Relaxed structures from a DFT study of NiCp2 adsorbed on Ni/Si-terminated NiSi(111) precovered with 5.2 CH3 per nm²

They can include metastable forms and reference structures, such as a clean host or a free molecule. Learned potentials proposed many of the starting structures, and made any amorphous part.

A slab (C8H24Ni56Si64), relaxed in rev-vdW-DF2 with the first 68 atoms held:
152
Lattice="12.7812 0 0 -2.3901 12.0786 0 0 0 25" pbc="T T F"
Si 12.391 1.375 6
Si 5.402 4.395 6
Si 11.195 7.415 6
Si 4.207 10.434 6
Ni 7.761 0.351 6.214
Ni 0.773 3.371 6.214
Ni 6.566 6.391 6.214
Ni -0.422 9.41 6.214
Si 2.795 2.331 6.349
Si 8.588 5.351 6.349
Si 1.6 8.37 6.349
Si 7.393 11.39 6.349
Si 8.068 2.721 6.425
Si 1.08 5.741 6.425
Si 6.873 8.76 6.425
Si -0.115 11.78 6.425
Ni 10.09 1.681 6.56
Ni 3.102 4.701 6.56
Ni 8.895 7.721 6.56
Ni 1.907 10.74 6.56
Si 5.46 0.657 6.774
Si 11.253 3.677 6.774
Si 4.265 6.697 6.774
Si 10.058 9.716 6.774
Ni 4.741 2.824 7.511
Ni 10.534 5.844 7.511
Ni 3.546 8.863 7.511
Ni 9.339 11.883 7.511
Ni 1.213 1.257 7.78
Ni 7.007 4.277 7.78
Ni 0.018 7.296 7.78
Ni 5.811 10.316 7.78
Si 7.483 0.404 8.517
Si 0.494 3.424 8.517
Si 6.288 6.443 8.517
Si -0.701 9.463 8.517
Ni 8.646 2.4 8.731
Ni 1.658 5.42 8.731
Ni 7.451 8.439 8.731
Ni 0.463 11.459 8.731
Si 10.668 1.36 8.866
Si 3.16 1.75 8.942
Si 3.68 4.379 8.866
Si 8.953 4.77 8.942
Si 9.473 7.399 8.866
Si 1.965 7.789 8.942
Si 2.485 10.419 8.866
Si 7.758 10.809 8.942
Ni 5.182 0.71 9.077
Ni 10.975 3.73 9.077
Ni 3.987 6.749 9.077
Ni 9.78 9.769 9.077
Si 6.345 2.706 9.291
Si -0.643 5.725 9.291
Si 5.15 8.745 9.291
Si -1.838 11.765 9.291
Ni -0.167 1.853 10.028
Ni 5.627 4.873 10.028
Ni -1.362 7.892 10.028
Ni 4.432 10.912 10.028
Ni 9.087 0.286 10.296
Ni 2.099 3.305 10.296
Ni 7.892 6.325 10.296
Ni 0.903 9.345 10.296
Si 8.368 2.453 11.033
Si 1.38 5.472 11.033
Si 7.173 8.492 11.033
Si 0.185 11.512 11.033
Ni 3.732 1.447 11.238
Ni 9.525 4.467 11.238
Ni 2.537 7.487 11.238
Ni 8.33 10.507 11.238
Si 5.753 0.37 11.45
Si 11.024 0.8 11.455
Ni 6.052 2.726 11.531
Si 11.546 3.39 11.45
Si 4.035 3.82 11.455
Ni -0.936 5.746 11.531
Si 4.558 6.409 11.45
Si 9.828 6.84 11.455
Ni 4.857 8.766 11.531
Si 10.351 9.429 11.45
Si 2.84 9.859 11.455
Ni -2.131 11.786 11.531
Si 1.441 1.711 11.75
Si 7.234 4.731 11.751
Si 0.246 7.751 11.751
Si 6.039 10.77 11.751
Ni 7.643 0.91 12.708
Ni 0.655 3.929 12.708
Ni 6.448 6.949 12.708
Ni -0.54 9.969 12.708
Ni 9.955 2.357 12.853
Ni 2.967 5.376 12.853
Ni 8.76 8.396 12.853
Ni 1.772 11.415 12.853
Ni 11.552 0.433 13.633
Si 3.376 1.396 13.608
Ni 4.565 3.452 13.633
Si 9.169 4.417 13.609
Ni 10.357 6.472 13.633
Si 2.181 7.436 13.608
Ni 3.37 9.492 13.633
Si 7.973 10.456 13.608
Si 6.621 2.558 13.823
Si -0.368 5.576 13.825
Si 5.426 8.597 13.824
Si -1.564 11.615 13.825
Ni 1.059 1.717 13.908
Ni 6.852 4.739 13.909
Ni -0.136 7.757 13.909
Ni 5.657 10.778 13.909
Si 11.809 2.751 14.193
Si 4.82 5.771 14.193
Si 10.614 8.791 14.193
Si 3.625 11.81 14.193
Si 9.351 0.631 14.316
Si 2.364 3.648 14.316
Si 8.156 6.67 14.316
Si 1.169 9.688 14.316
C 5.732 0.244 16.028
C 11.53 3.261 16.029
C 4.535 6.282 16.028
C 10.332 9.301 16.029
H 4.68 0.505 16.209
C 9.163 0.852 16.198
H 10.483 3.541 16.21
C 2.181 3.862 16.199
H 3.483 6.544 16.208
C 7.966 6.893 16.198
H 9.29 9.601 16.205
C 0.986 9.904 16.199
H 6.351 1.103 16.319
H -0.617 4.107 16.324
H 5.154 7.141 16.32
H -1.801 10.135 16.328
H 8.723 1.832 16.44
H 1.732 4.836 16.447
H 7.54 7.88 16.439
H 0.534 10.878 16.445
H 8.519 0.067 16.618
H 1.548 3.067 16.619
H 7.31 6.117 16.616
H 0.354 9.109 16.62
H 10.15 0.78 16.677
H 11.784 2.401 16.669
H 3.171 3.798 16.673
H 4.805 5.429 16.672
H 8.95 6.806 16.679
H 10.567 8.436 16.668
H 1.975 9.844 16.673
H 3.612 11.47 16.672

A slab (C8H24Ni56Si64), relaxed in rev-vdW-DF2 with the first 68 atoms held:
152
Lattice="12.7812 0 0 -2.3901 12.0786 0 0 0 25" pbc="T T F"
Si 12.391 1.375 6
Si 5.402 4.395 6
Si 11.195 7.415 6
Si 4.207 10.434 6
Ni 7.761 0.351 6.214
Ni 0.773 3.371 6.214
Ni 6.566 6.391 6.214
Ni -0.422 9.41 6.214
Si 2.795 2.331 6.349
Si 8.588 5.351 6.349
Si 1.6 8.37 6.349
Si 7.393 11.39 6.349
Si 8.068 2.721 6.425
Si 1.08 5.741 6.425
Si 6.873 8.76 6.425
Si -0.115 11.78 6.425
Ni 10.09 1.681 6.56
Ni 3.102 4.701 6.56
Ni 8.895 7.721 6.56
Ni 1.907 10.74 6.56
Si 5.46 0.657 6.774
Si 11.253 3.677 6.774
Si 4.265 6.697 6.774
Si 10.058 9.716 6.774
Ni 4.741 2.824 7.511
Ni 10.534 5.844 7.511
Ni 3.546 8.863 7.511
Ni 9.339 11.883 7.511
Ni 1.213 1.257 7.78
Ni 7.007 4.277 7.78
Ni 0.018 7.296 7.78
Ni 5.811 10.316 7.78
Si 7.483 0.404 8.517
Si 0.494 3.424 8.517
Si 6.288 6.443 8.517
Si -0.701 9.463 8.517
Ni 8.646 2.4 8.731
Ni 1.658 5.42 8.731
Ni 7.451 8.439 8.731
Ni 0.463 11.459 8.731
Si 10.668 1.36 8.866
Si 3.16 1.75 8.942
Si 3.68 4.379 8.866
Si 8.953 4.77 8.942
Si 9.473 7.399 8.866
Si 1.965 7.789 8.942
Si 2.485 10.419 8.866
Si 7.758 10.809 8.942
Ni 5.182 0.71 9.077
Ni 10.975 3.73 9.077
Ni 3.987 6.749 9.077
Ni 9.78 9.769 9.077
Si 6.345 2.706 9.291
Si -0.643 5.725 9.291
Si 5.15 8.745 9.291
Si -1.838 11.765 9.291
Ni -0.167 1.853 10.028
Ni 5.627 4.873 10.028
Ni -1.362 7.892 10.028
Ni 4.432 10.912 10.028
Ni 9.087 0.286 10.296
Ni 2.099 3.305 10.296
Ni 7.892 6.325 10.296
Ni 0.903 9.345 10.296
Si 8.368 2.453 11.033
Si 1.38 5.472 11.033
Si 7.173 8.492 11.033
Si 0.185 11.512 11.033
Ni 3.734 1.442 11.234
Ni 9.517 4.462 11.247
Ni 8.347 10.501 11.195
Ni 2.548 7.501 11.271
Si 5.76 0.384 11.447
Si 11.54 3.389 11.449
Si 4.578 6.426 11.427
Si 2.849 9.864 11.4
Si 11.026 0.8 11.453
Ni 6.054 2.737 11.538
Si 4.038 3.809 11.467
Ni -0.942 5.747 11.53
Si 9.823 6.838 11.456
Si 10.351 9.427 11.451
Ni -2.13 11.793 11.534
Ni 4.906 8.799 11.623
Si 6.063 10.786 11.75
Si 1.447 1.712 11.756
Si 7.213 4.752 11.762
Si 0.241 7.754 11.751
Ni 7.646 0.884 12.731
Ni 0.653 3.929 12.7
Ni 6.502 6.965 12.655
Ni -0.551 9.971 12.707
Ni 2.938 5.363 12.82
Ni 1.769 11.414 12.83
Ni 9.954 2.345 12.857
Ni 8.75 8.394 12.87
Si 8.062 10.487 13.538
Ni 11.564 0.46 13.639
Si 3.39 1.407 13.615
Si 9.164 4.396 13.61
Ni 10.35 6.465 13.629
Si 2.143 7.41 13.633
Ni 3.28 9.46 13.563
Ni 4.561 3.473 13.669
Si 6.609 2.533 13.835
Si -0.393 5.558 13.823
Si -1.563 11.623 13.832
Ni 1.068 1.728 13.918
Ni 6.841 4.729 13.929
Ni -0.159 7.745 13.911
Ni 5.663 10.596 13.887
Si 4.859 5.851 13.987
Si 5.117 8.288 14.098
Si 3.65 11.752 14.14
Si 11.817 2.767 14.204
Si 10.603 8.793 14.193
Si 9.339 0.568 14.3
Si 2.348 3.662 14.32
Si 8.17 6.635 14.315
Si 1.13 9.697 14.308
C 5.741 9.123 15.74
H 5.811 10.252 15.745
C 5.788 0.126 15.996
C 11.556 3.272 16.044
C 10.316 9.302 16.03
H 6.715 8.763 16.083
H 4.742 0.395 16.195
C 9.211 0.825 16.185
H 10.534 3.634 16.224
C 2.243 4.058 16.178
C 7.996 6.651 16.218
H 9.284 9.646 16.191
C 0.954 9.924 16.19
H 6.419 0.971 16.301
H 1.665 4.982 16.338
H -1.79 10.107 16.346
H 8.884 1.855 16.399
H -0.524 4.057 16.355
H 0.511 10.901 16.44
H 6.953 6.485 16.527
H 4.962 8.912 16.491
H 10.2 0.673 16.64
H 3.262 4.212 16.565
H 8.605 5.823 16.611
H 0.318 9.132 16.611
H 3.66 11.336 16.621
H 8.502 0.136 16.662
H 11.736 2.384 16.671
H 1.773 3.241 16.744
H 8.362 7.582 16.672
H 10.508 8.421 16.663
H 1.943 9.854 16.664

A slab (C8H24Ni56Si64), relaxed in rev-vdW-DF2 with the first 68 atoms held:
152
Lattice="12.7812 0 0 -2.3901 12.0786 0 0 0 25" pbc="T T F"
Si 12.391 1.375 6
Si 5.402 4.395 6
Si 11.195 7.415 6
Si 4.207 10.434 6
Ni 7.761 0.351 6.214
Ni 0.773 3.371 6.214
Ni 6.566 6.391 6.214
Ni -0.422 9.41 6.214
Si 2.795 2.331 6.349
Si 8.588 5.351 6.349
Si 1.6 8.37 6.349
Si 7.393 11.39 6.349
Si 8.068 2.721 6.425
Si 1.08 5.741 6.425
Si 6.873 8.76 6.425
Si -0.115 11.78 6.425
Ni 10.09 1.681 6.56
Ni 3.102 4.701 6.56
Ni 8.895 7.721 6.56
Ni 1.907 10.74 6.56
Si 5.46 0.657 6.774
Si 11.253 3.677 6.774
Si 4.265 6.697 6.774
Si 10.058 9.716 6.774
Ni 4.741 2.824 7.511
Ni 10.534 5.844 7.511
Ni 3.546 8.863 7.511
Ni 9.339 11.883 7.511
Ni 1.213 1.257 7.78
Ni 7.007 4.277 7.78
Ni 0.018 7.296 7.78
Ni 5.811 10.316 7.78
Si 7.483 0.404 8.517
Si 0.494 3.424 8.517
Si 6.288 6.443 8.517
Si -0.701 9.463 8.517
Ni 8.646 2.4 8.731
Ni 1.658 5.42 8.731
Ni 7.451 8.439 8.731
Ni 0.463 11.459 8.731
Si 10.668 1.36 8.866
Si 3.16 1.75 8.942
Si 3.68 4.379 8.866
Si 8.953 4.77 8.942
Si 9.473 7.399 8.866
Si 1.965 7.789 8.942
Si 2.485 10.419 8.866
Si 7.758 10.809 8.942
Ni 5.182 0.71 9.077
Ni 10.975 3.73 9.077
Ni 3.987 6.749 9.077
Ni 9.78 9.769 9.077
Si 6.345 2.706 9.291
Si -0.643 5.725 9.291
Si 5.15 8.745 9.291
Si -1.838 11.765 9.291
Ni -0.167 1.853 10.028
Ni 5.627 4.873 10.028
Ni -1.362 7.892 10.028
Ni 4.432 10.912 10.028
Ni 9.087 0.286 10.296
Ni 2.099 3.305 10.296
Ni 7.892 6.325 10.296
Ni 0.903 9.345 10.296
Si 8.368 2.453 11.033
Si 1.38 5.472 11.033
Si 7.173 8.492 11.033
Si 0.185 11.512 11.033
Ni 3.724 1.442 11.248
Ni 2.554 7.481 11.195
Ni 8.332 10.501 11.234
Ni 9.536 4.482 11.271
Si 5.748 0.37 11.449
Si 11.566 3.406 11.427
Si 9.837 6.845 11.4
Si 10.358 9.443 11.447
Si 11.026 0.789 11.466
Ni 6.047 2.728 11.53
Si 4.03 3.819 11.455
Si 4.557 6.408 11.451
Ni 4.858 8.774 11.533
Si 2.843 9.859 11.453
Ni -2.128 11.795 11.538
Ni -0.887 5.779 11.623
Si 0.269 7.766 11.75
Si 1.419 1.733 11.762
Si 7.229 4.735 11.751
Si 6.045 10.771 11.756
Ni 7.641 0.91 12.7
Ni 0.709 3.946 12.655
Ni 6.437 6.952 12.707
Ni -0.538 9.943 12.731
Ni 9.927 2.344 12.819
Ni 8.756 8.393 12.83
Ni 2.957 5.374 12.87
Ni 1.772 11.404 12.857
Si 2.269 7.468 13.537
Si 3.37 1.377 13.61
Ni 4.556 3.446 13.629
Si 9.131 4.39 13.633
Ni 10.268 6.44 13.564
Ni 3.381 9.52 13.639
Si 7.988 10.466 13.615
Ni 11.55 0.453 13.668
Si 6.592 2.535 13.825
Si 5.427 8.605 13.831
Si -1.572 11.593 13.835
Ni 1.048 1.71 13.929
Ni 6.829 4.723 13.911
Ni -0.131 7.577 13.887
Ni 5.667 10.789 13.918
Si 11.847 2.832 13.986
Si -0.676 5.27 14.098
Si 10.637 8.732 14.14
Si 4.811 5.773 14.192
Si 3.635 11.826 14.205
Si 9.338 0.644 14.32
Si 2.376 3.616 14.315
Si 8.118 6.676 14.308
Si 1.156 9.628 14.3
C -0.05 6.106 15.739
H 0.019 7.235 15.744
C 5.764 0.248 16.045
C 4.524 6.283 16.029
C 10.379 9.188 15.995
H 0.925 5.748 16.081
H 4.765 0.673 16.217
C 9.242 1.048 16.178
C 2.201 3.634 16.218
H 3.492 6.627 16.19
C 7.942 6.9 16.191
H 9.329 9.442 16.192
C 1.027 9.878 16.186
H 8.619 1.941 16.342
H 5.199 7.088 16.345
H -1.785 10.043 16.297
H 6.51 0.983 16.375
H 7.495 7.874 16.443
H 0.757 10.923 16.405
H 10.257 1.258 16.546
H 1.157 3.471 16.526
H -0.828 5.895 16.491
H 2.807 2.803 16.612
H 7.311 6.104 16.611
H 10.653 8.324 16.623
H 2.003 9.668 16.647
H 2.57 4.563 16.672
H 4.716 5.402 16.663
H 8.932 6.834 16.663
H 0.277 9.226 16.651
H 3.489 11.423 16.664
H 8.825 0.21 16.756

A slab (C8H24Ni56Si64), relaxed in rev-vdW-DF2 with the first 68 atoms held:
152
Lattice="12.7812 0 0 -2.3901 12.0786 0 0 0 25" pbc="T T F"
Si 12.391 1.375 6
Si 5.402 4.395 6
Si 11.195 7.415 6
Si 4.207 10.434 6
Ni 7.761 0.351 6.214
Ni 0.773 3.371 6.214
Ni 6.566 6.391 6.214
Ni -0.422 9.41 6.214
Si 2.795 2.331 6.349
Si 8.588 5.351 6.349
Si 1.6 8.37 6.349
Si 7.393 11.39 6.349
Si 8.068 2.721 6.425
Si 1.08 5.741 6.425
Si 6.873 8.76 6.425
Si -0.115 11.78 6.425
Ni 10.09 1.681 6.56
Ni 3.102 4.701 6.56
Ni 8.895 7.721 6.56
Ni 1.907 10.74 6.56
Si 5.46 0.657 6.774
Si 11.253 3.677 6.774
Si 4.265 6.697 6.774
Si 10.058 9.716 6.774
Ni 4.741 2.824 7.511
Ni 10.534 5.844 7.511
Ni 3.546 8.863 7.511
Ni 9.339 11.883 7.511
Ni 1.213 1.257 7.78
Ni 7.007 4.277 7.78
Ni 0.018 7.296 7.78
Ni 5.811 10.316 7.78
Si 7.483 0.404 8.517
Si 0.494 3.424 8.517
Si 6.288 6.443 8.517
Si -0.701 9.463 8.517
Ni 8.646 2.4 8.731
Ni 1.658 5.42 8.731
Ni 7.451 8.439 8.731
Ni 0.463 11.459 8.731
Si 10.668 1.36 8.866
Si 3.16 1.75 8.942
Si 3.68 4.379 8.866
Si 8.953 4.77 8.942
Si 9.473 7.399 8.866
Si 1.965 7.789 8.942
Si 2.485 10.419 8.866
Si 7.758 10.809 8.942
Ni 5.182 0.71 9.077
Ni 10.975 3.73 9.077
Ni 3.987 6.749 9.077
Ni 9.78 9.769 9.077
Si 6.345 2.706 9.291
Si -0.643 5.725 9.291
Si 5.15 8.745 9.291
Si -1.838 11.765 9.291
Ni -0.167 1.853 10.028
Ni 5.627 4.873 10.028
Ni -1.362 7.892 10.028
Ni 4.432 10.912 10.028
Ni 9.087 0.286 10.296
Ni 2.099 3.305 10.296
Ni 7.892 6.325 10.296
Ni 0.903 9.345 10.296
Si 8.368 2.453 11.033
Si 1.38 5.472 11.033
Si 7.173 8.492 11.033
Si 0.185 11.512 11.033
Ni 3.715 1.448 11.25
Ni 2.553 7.481 11.236
Ni 8.334 10.499 11.237
Ni 9.541 4.475 11.264
Si 11.577 3.417 11.414
Si 4.034 3.818 11.448
Si 9.836 6.828 11.431
Si 5.739 0.37 11.451
Si 11.04 0.778 11.45
Ni 6.055 2.726 11.531
Si 4.567 6.408 11.457
Ni 4.861 8.769 11.531
Si 10.351 9.427 11.451
Si 2.843 9.861 11.452
Ni -2.123 11.775 11.532
Ni -0.896 5.766 11.578
Si 0.274 7.764 11.723
Si 6.046 10.764 11.749
Si 1.406 1.743 11.78
Si 7.241 4.726 11.752
Ni 7.639 0.891 12.695
Ni 6.46 6.934 12.71
Ni -0.539 9.963 12.693
Ni 9.907 2.305 12.798
Ni 0.653 4.01 12.77
Ni 8.761 8.379 12.835
Ni 2.974 5.373 12.871
Ni 1.765 11.409 12.86
Ni 11.556 0.407 13.64
Si 3.381 1.396 13.612
Ni 4.587 3.453 13.612
Si 9.235 4.417 13.637
Ni 10.354 6.465 13.612
Si 2.176 7.42 13.609
Ni 3.361 9.483 13.627
Si 7.967 10.431 13.616
Si 6.619 2.527 13.826
Ni -0.156 7.674 13.842
Si 5.409 8.574 13.829
Si -1.527 11.63 13.812
Si 11.81 2.753 13.894
Ni 6.892 4.712 13.919
Ni 5.651 10.758 13.906
Ni 1.052 1.744 13.966
Si -0.492 5.456 14.241
Si 4.855 5.761 14.184
Si 10.628 8.755 14.161
Si 3.629 11.798 14.197
Si 9.337 0.6 14.31
Si 2.412 3.642 14.336
Si 8.169 6.665 14.312
Si 1.149 9.628 14.288
C 5.75 0.209 16.039
C 4.573 6.257 16.023
C 10.364 9.28 15.996
H 4.735 0.593 16.214
C 9.248 1.019 16.164
C 2.377 3.687 16.243
C -0.413 5.312 16.159
H 3.552 6.632 16.182
C 7.995 6.899 16.194
H 9.306 9.506 16.19
C 0.967 9.819 16.174
H 8.643 1.925 16.322
H -1.827 10.165 16.268
H 6.469 0.97 16.368
H 5.274 7.036 16.35
H 7.518 7.861 16.437
H 0.568 10.812 16.433
H 10.266 1.21 16.534
H -0.364 4.273 16.513
H 11.438 5.765 16.533
H 1.546 3.086 16.639
H 3.32 3.244 16.598
H 2.295 4.706 16.641
H 4.729 5.365 16.65
H 0.435 5.878 16.573
H 7.393 6.088 16.627
H 10.672 8.448 16.648
H 0.298 9.053 16.591
H 1.955 9.704 16.642
H 8.812 0.193 16.745
H 8.989 6.873 16.663
H 3.512 11.387 16.654

A slab (C18H34Ni57Si64), relaxed in rev-vdW-DF2 with the first 68 atoms held:
173
Lattice="12.7812 0 0 -2.3901 12.0786 0 0 0 30" pbc="T T F"
Si 12.391 1.375 6
Si 5.402 4.395 6
Si 11.195 7.415 6
Si 4.207 10.434 6
Ni 7.761 0.351 6.214
Ni 0.773 3.371 6.214
Ni 6.566 6.391 6.214
Ni -0.422 9.41 6.214
Si 2.795 2.331 6.349
Si 8.588 5.351 6.349
Si 1.6 8.37 6.349
Si 7.393 11.39 6.349
Si 8.068 2.721 6.425
Si 1.08 5.741 6.425
Si 6.873 8.76 6.425
Si -0.115 11.78 6.425
Ni 10.09 1.681 6.56
Ni 3.102 4.701 6.56
Ni 8.895 7.721 6.56
Ni 1.907 10.74 6.56
Si 5.46 0.657 6.774
Si 11.253 3.677 6.774
Si 4.265 6.697 6.774
Si 10.058 9.716 6.774
Ni 4.741 2.824 7.511
Ni 10.534 5.844 7.511
Ni 3.546 8.863 7.511
Ni 9.339 11.883 7.511
Ni 1.213 1.257 7.78
Ni 7.007 4.277 7.78
Ni 0.018 7.296 7.78
Ni 5.811 10.316 7.78
Si 7.483 0.404 8.517
Si 0.494 3.424 8.517
Si 6.288 6.443 8.517
Si -0.701 9.463 8.517
Ni 8.646 2.4 8.731
Ni 1.658 5.42 8.731
Ni 7.451 8.439 8.731
Ni 0.463 11.459 8.731
Si 10.668 1.36 8.866
Si 3.16 1.75 8.942
Si 3.68 4.379 8.866
Si 8.953 4.77 8.942
Si 9.473 7.399 8.866
Si 1.965 7.789 8.942
Si 2.485 10.419 8.866
Si 7.758 10.809 8.942
Ni 5.182 0.71 9.077
Ni 10.975 3.73 9.077
Ni 3.987 6.749 9.077
Ni 9.78 9.769 9.077
Si 6.345 2.706 9.291
Si -0.643 5.725 9.291
Si 5.15 8.745 9.291
Si -1.838 11.765 9.291
Ni -0.167 1.853 10.028
Ni 5.627 4.873 10.028
Ni -1.362 7.892 10.028
Ni 4.432 10.912 10.028
Ni 9.087 0.286 10.296
Ni 2.099 3.305 10.296
Ni 7.892 6.325 10.296
Ni 0.903 9.345 10.296
Si 8.368 2.453 11.033
Si 1.38 5.472 11.033
Si 7.173 8.492 11.033
Si 0.185 11.512 11.033
Ni 3.758 1.444 11.213
Ni 9.534 4.464 11.245
Ni 2.54 7.482 11.222
Ni 8.342 10.509 11.239
Si 11.03 0.795 11.4
Si 4.041 3.804 11.444
Si 4.564 6.413 11.437
Si 9.832 6.846 11.445
Si 10.362 9.441 11.438
Si 5.763 0.376 11.463
Si 11.55 3.393 11.45
Ni -0.936 5.749 11.525
Ni 4.859 8.766 11.524
Si 2.839 9.859 11.459
Ni 6.08 2.741 11.584
Ni -2.087 11.81 11.569
Si 7.254 4.746 11.729
Si 0.24 7.754 11.739
Si 6.039 10.777 11.746
Si 1.477 1.72 11.766
Ni 7.627 0.943 12.742
Ni 0.664 3.913 12.702
Ni 6.451 6.953 12.681
Ni 2.973 5.377 12.814
Ni 8.764 8.382 12.85
Ni -0.557 9.974 12.759
Ni 9.952 2.342 12.853
Ni 1.737 11.397 12.888
Ni 11.54 0.437 13.547
Si 3.492 1.465 13.568
Ni 4.567 3.511 13.64
Si 9.136 4.388 13.616
Ni 10.335 6.442 13.616
Si 2.173 7.409 13.57
Ni 3.383 9.474 13.626
Si 8.023 10.446 13.594
Si -0.413 5.527 13.82
Si 5.448 8.599 13.807
Ni 1.102 1.674 13.924
Ni 6.827 4.727 13.861
Ni -0.157 7.709 13.883
Ni 5.685 10.776 13.909
Si -1.685 11.502 13.976
Si 6.586 2.531 14.081
Si 3.629 11.777 14.118
Si 11.835 2.744 14.15
Si 4.824 5.801 14.18
Si 10.6 8.771 14.201
Si 9.392 0.59 14.313
Si 2.354 3.694 14.307
Si 8.139 6.638 14.292
Si 1.184 9.607 14.314
C 1.205 0.209 15.697
H 1.231 1.344 15.757
C 6.562 1.876 15.943
C 6.079 0.403 15.966
C 11.547 3.208 16.001
C 4.531 6.421 15.99
H -0.202 11.956 16.05
C 2.095 4.162 16.141
H 3.49 6.744 16.133
C 10.349 9.124 16.077
C 9.536 0.596 16.23
H 10.501 3.5 16.17
H 1.546 5.117 16.187
C 7.932 6.798 16.181
H 5.182 7.267 16.246
C 1.111 9.442 16.227
H 7.586 2.012 16.31
H -0.599 4.045 16.317
H 9.4 9.643 16.282
H 4.429 11.8 16.416
H -1.982 12.019 16.409
H 10.527 0.179 16.469
H 7.623 7.815 16.47
H 0.762 8.423 16.463
H -1.609 9.719 16.491
H 11.779 2.337 16.636
H 7.183 6.085 16.553
H 10.346 8.159 16.603
H 2.127 9.55 16.637
H 9.476 1.596 16.678
H 1.512 3.408 16.688
H 3.055 4.297 16.653
H 4.745 5.604 16.697
H 8.89 6.567 16.667
H 0.437 10.145 16.733
H 6.389 12.03 16.699
C 4.831 0.464 16.791
C 5.553 2.602 16.781
C 4.371 1.808 16.935
H 5.578 3.687 16.886
H 1.807 11.674 16.949
H 3.362 2.138 17.167
Ni 5.524 1.439 18.419
H 7.994 0.311 19.335
C 7.07 0.772 19.674
H 7.555 2.963 19.675
C 6.836 2.167 19.853
H 3.293 11.103 19.931
C 5.85 0.098 19.989
C 5.495 2.345 20.349
C 4.892 1.067 20.44
H 5.03 3.295 20.596
H 3.877 0.855 20.762
